Simulation summary

With rev-vdW-DF2, we obtain for the band of the Si-H stretch of SiH bonded to Ge and two Si (one mode per cell) at the reacting site after the step AsH3(g) → AsH2* + H* (at two bonded surface atoms (bare Ge and bare Ge)) on otherwise H-covered Si(110) (1.3 nm² cell) (remark: the product may have lower forms) a harmonic vibrational wavenumber ν̃ of 2071 cm^-1.

With ωB97M-V//ωB97X-D3(BJ), we obtain for the gas-phase dissociation TaO(OH)(OtBu)2⁻ (in loosely held pieces) → Ta(OH)(OtBu)2⁻ + O (remark: not checked against measurements; the ion is at best metastable) a 0 K dissociation energy of 8.13 eV.

With DD-r²SCAN, we obtain for the phosphorus–vacancy pair (E center) (P_Ge–V_Ge) in alpha-Ge (lowest formation energy configuration for each q) a trace of the relaxation volume tensor for q = -2, E_F at the VBM of -19.9 Å^3, a V_rel (q = -2, E_F = CBM) of -35.3 Å^3, a lowest (most negative or least positive) strain derivative of the formation energy among defect orientations, (001) biaxial tension, charge state -2, Fermi level at the valence band maximum of 98 meV/%, a (dE_f/dε_∥)_max over orientations, (001) biaxial strain, tension positive, q = -2, E_F = E_VBM of 162 meV/%, a minimum ∂E_form/∂ε over orientations, uniaxial tension along [110] with lateral relaxation, charge state -2, Fermi level at E_v of 19 meV/% and a maximum strain derivative of the defect formation energy over orientations, uniaxial tension along [110], charge state -2, Fermi level at the VBM of 140 meV/%.

With optB88-vdW//rev-vdW-DF2, we obtain for *N2H4 → *NH2NH + *H on C6H6*-precovered Mo(321), 1.2 C6H6* nm⁻² (1.67 nm² cell) (remark: the same calculation in rev-vdW-DF2 missed its lab check on clean surfaces' barriers; the clean surface's cell may differ in width) a transition-state energy relative to that on the clean surface, both referenced to the gas phase of 0.02 eV.

Calculations on an O atom (bonded to 3 Al of the surface) of reacted W(CO)6 (split into C6O5W (on Al and N) and O (on Al)) on clean AlN(10-10) slab (1.08 nm⁻² coverage) with r²SCAN on r²SCAN+rVV10 geometries (remark: other products may be lower) yield a ground-state q_Bader(O) of -1.69 e, a Q_Bader of O (final state, incl. core-hole charge) of -0.96 e and an adsorbate Bader electron gain in the core-hole state (overstates charge transfer) of 0.06.

Calculations on an F atom (bonded to 2 La of the surface) of reacted ClF3 (split into ClF (on La) and 2 × F (on La)) on adsorbate-free hexagonal La2O3(0001) (0.83 nm⁻² coverage) with r²SCAN ΔSCF on r²SCAN+rVV10 geometries (remark: not checked against measurements; other products may be lower; a little less sure, as it converged slowly) yield a F 1s chemical shift referenced to gas-phase ClF3, mean of 3 F bonded to Cl of -4.58 eV and a final-state effect on the F 1s BE shift, referenced to F bonded to Cl in the gas-phase ClF3 molecule (average of 3 such atoms) of -1.75 eV.

Calculations on a neutral Ca atom on Al's site in clean (10-10)-oriented AlN surface (slab model with a 1.23 nm² lateral cell) with RPBE//r²SCAN+rVV10 (remark: r2SCAN+rVV10 missed its lab check; includes a rearrangement of the surface) yield a ΔE_seg(L6→L1, the top layer), negative for favourable segregation of -3.32 eV, an E_seg (layer 6 → layer 2), negative if favorable of -0.60 eV, a segregation energy, 6th atomic layer → 3rd atomic layer (negative = favourable) of -0.59 eV and a segregation energy to the 4th atomic layer from the 6th (negative = energetically favored) of -0.29 eV.

With r2SCAN meta-GGA, we obtain for the 21 non-hydroxyl O atoms (those within 4 Å of the defect) at an O vacancy holding two H (charge +2; as one H on metal and a hydroxyl; the missing O was bonded to 2 Ga and 1 Zn; nearest metals Ga at 1.7 Å, Ga at 1.9 Å, Zn at 2.3 Å, Zn at 2.7 Å and Ga at 3.4 Å) in amorphous GaZnO_x (Ga/Zn = 1/1) (remark: not checked against measurements; a learned potential made the glass; without the cell's charged background, about 0.2 eV higher per unit of positive charge) a mean initial-state O 1s core-level shift (CLS) in binding energy vs. the same atoms without the defect of 0.17 eV.

With r²SCAN+rVV10, we obtain for the band of the antisymmetric Si-N stretch of NH bonded to two Si (the lower in wavenumber of 2 such; one mode per cell) at the reacting site after the step N-H* + Si(nPr)Cl3 → N-Si(nPr)Cl2* + HCl on NH2/NH-terminated β-Si3N4(0001) (6.0 NH2 nm⁻², 6.0 NH nm⁻²) (computational cell 1.5 nm² in area) (remark: the product may have lower forms) a mean internuclear distance r of the bonds taking part in the stretch of 1.712 Å and a k_∥ (Cartesian, interatomic, along the bond) of 20.2 eV/Å².

Calculations on the Mo/o-HfO2/Mo stack in short circuit ((001)-oriented Pca2_1 film, (110)-oriented metal) (8 cation planes thick, bcc Mo strained to fit the film, abrupt single-domain model, polarization counted from cubic fluorite, with 1/2 O removed for each outermost cation at its top interface, polarized away from the top interface) with PBEsol with a finer k-mesh on r²SCAN+rVV10 geometries (remark: the same calculation in HSE06 missed its lab check) yield an E_C − E_F at the interface that the polarisation points away from of 1.44 eV, an electron Schottky barrier height with polarization pointing toward the interface of 2.18 eV, a hole injection barrier at the electrode from which the polarization points away of 2.97 eV and an E_F − E_V at the interface that the polarisation points towards of 2.24 eV.

With HISS, we obtain for substitutional iridium on the titanium site (Ir_Ti) in tetragonal SrTiO3 [I4/mcm, no. 140] (net spin moment: 1 μB for charge 0, 0 μB for charge -1) (remark: depends on the cell's size; may include a distortion of the host itself; this method missed its lab check) a transition level ε(0/-) measured from the VBM of 2.35 eV and a transition level ε(0/-) measured down from the CBM of 1.71 eV.

With DD-RSH-CAM, we obtain for Re on Sn's site in Zn2SnO4 [P4122] an emission bandwidth at room temperature for hole capture by a center of charge +1 of 0.75 eV.

Calculations on gaseous ZnH (name: zinc monohydride) with binary-encounter-Bethe (BEB) theory on G0W0 levels//ωB97X-D3(BJ) (remark: not checked against measurements) yield a k_iz (Maxwellian, T_e = 2 eV) of 4e-16 m³/s, a k_iz (Maxwellian, T_e = 3 eV) of 2.1e-15 m³/s, a k_iz (Maxwellian, T_e = 5 eV) of 9.6e-15 m³/s and a k_iz (Maxwellian, T_e = 10 eV) of 3.7e-14 m³/s.

With LAK on r²SCAN geometries, we obtain for an O atom (bonded to 1 In, 1 Ga and 2 Zn; 2.86 Å from the defect) at an O vacancy holding two H (charge +2; as one H on metal and a hydroxyl; the missing O was bonded to 3 In and 1 Zn; nearest metals In at 2.1 Å, In at 2.3 Å, Zn at 2.3 Å, In at 2.6 Å and Ga at 3.3 Å) in amorphous In-Ga-Zn oxide (In:Ga:Zn = 4:1:1) (remark: such values missed their lab check; a learned potential made the glass) a ¹⁷O NMR quadrupolar coupling parameter C_Q of 3.89 MHz.

With ωB97M-V/SMD//B3LYP-D4, we obtain for TS4 for the aqueous cleavage of the Zr-O bond in the Zr(OH)3-OZr(OH)3 cluster model of ZrO2 by HF2⁻ (no further explicit waters, etchant at 1 mol/L, a path on which the metal first binds the new group; at this point: Zr-O breaks) a Wiberg bond order (WBO) of the zirconium–oxygen bond to the leaving group of 0.07, an IAO net charge q(Zr) of the central atom of 1.81 e and a leaving O atom charge (IAO) of -0.86 e.

Calculations on a tantalum–hydrogen defect pair (Ta_Hf–H_i) in Hf1 O2 [Pca21, no. 29] (charge state -3, C1 symmetry) with HSE06 at r²SCAN's lattice yield a d(H–Ta) at the defect of 1.792 Å.

Calculations on [Mn(C3H2O4)(OH)(H2O)3]⁻(aq) (trigonal bipyramidal, sextet, ligand bound by 1 carboxyl O; ligand, in any protonation state: malonate) with ωB97M-V/SMD//B3LYP-D4 with no outer waters yield an ε_HOMO of -8.732 eV, an ε_LUMO (orbital may be diffuse) of 0.652 eV, a solvation energy from a continuum solvent model of -384.5 kJ/mol and a molecular dipole moment referenced to the center of mass of 20.57 D.

With a mean-field microkinetic model on RPBE//rev-vdW-DF2 (worse than guessing on published processes), we obtain for thermal ALD of NiSi on Ni/Si-terminated NiSi(010) (axes b < a < c) from Ni(iPr-amd)2, then Si3H8 (doses: 10 Pa for 2 s then 100 Pa for 10 s, with 5 s purges, iPr-amd: N,N'-diisopropylacetamidinate) (remark: this model missed its lab check; may include a sideways shift of the top layer, which this method favours; growth from the precursor alone may be false; the precursor already loosens a ligand as it lands; the model has no sink for the precursor's carbon, so any that stays limits growth; saturation is unsure, as dense layers rebuild the surface; no growth of NiSi; that may be false, as this functional puts deposition too far uphill) a net number of Ni atoms deposited per unit area per cycle at 100 °C of 0.00 atoms/nm², a net number of Si atoms deposited per unit area per cycle at 100 °C of 0.012 atoms/nm², a net number of Ni atoms deposited per unit area per cycle at 300 °C of 0.00 atoms/nm² and a net number of Si atoms deposited per unit area per cycle at 300 °C of 0.00 atoms/nm².

Calculations on hexagonal SiC (4H, P6₃mc) containing 7.6×10²⁰ Tl atoms/cm³ in place of 1.56% of the Si atoms (dopants: neutral and periodic, site: hexagonal, neighbors: 4 C, lattice: undoped r2SCAN, site symmetry: 3m, SOC: off) with HSE06 on r²SCAN geometries (remark: not checked against measurements; another form is close in energy, and other methods may prefer it; one dopant per cell can't show mixed charge states) yield a host-band free-carrier count per dopant of 0.00.

With r²SCAN-D4//ωB97X-D3(BJ), we obtain for W(CH3)6 + HCOOH → W(HCOO)(CH3)5 + CH4 (gas-phase protonolysis) (remark: the same calculation in ωB97M-V missed its lab check on transition metals' reaction enthalpies) a reaction enthalpy ΔH_r (298 K) of -160.2 kJ/mol.

Calculations on a vacant O site near the amorphous Al2O3/monolayer MoS2 interface (depth 6.3 Å in a-Al2O3 from interface 2, 3-fold Al-coordinated site, E_F = E_V(1L-MoS2), O2 molecule as reference) with HSE06+D3(BJ) (remark: one site in one model; includes a wider rearrangement of the stack; not converged with the cell's size; not checked against measurements) yield a formation energy for a defect charge of 0 of 5.57 eV.

Calculations on Ga on As's site next to Ga on As's site in zinc-blende GaAs [F-43m] (charge -1, spin 1/2, about C1 symmetry, nucleus: As with 4 Ga at 2.45 to 2.47 Å, 3.99 Å from the atom with the most spin) with PBEsol on HSE06 geometries (remark: sensitive to the k-mesh; rough, as it's sensitive to the k-mesh; the isotropic part lacks core polarization; in a test radical the isotropic part was over 25% off the all-electron value) yield an A_iso(⁷⁵As) of 21.6 MHz and a ⁷⁵As anisotropic HFCC (A∥ − A_iso)/2 of 17.0 MHz.

With r2SCAN meta-GGA, we obtain for substitutional B on the Al site at the Al core of the undissociated 60° dislocation in Al1 As1 [F-43m, no. 216] (Burgers vector 1/2⟨110⟩, line along ⟨110⟩, glide plane (111), core structure: glide set, with a 5/7 ring and a single period, one defect per 16.1 Å of line) (remark: this method missed its lab check in Si) a binding energy to the dislocation (positive = attractive) at a Fermi level 0.4 eV above the VBM of 1.04 eV and a binding energy to the dislocation (positive = attractive) at a Fermi level 1.21 eV above the VBM of 1.05 eV.

With rev-vdW-DF2, we obtain for Ni(CH3NC(CH3)NCH2)(Me-amd) adsorbed on Al-terminated NiAl(100) (Me-amd: N,N'-dimethylacetamidinate) (remark: some starts fell apart, so it may be short-lived) a Bader net charge Q_ads of -4.46 e, a change in work function due to adsorption of one adsorbate per 1.49 nm² of -0.79 eV and a highest adsorbate normal-mode frequency (harmonic approximation) of 3058 cm^-1.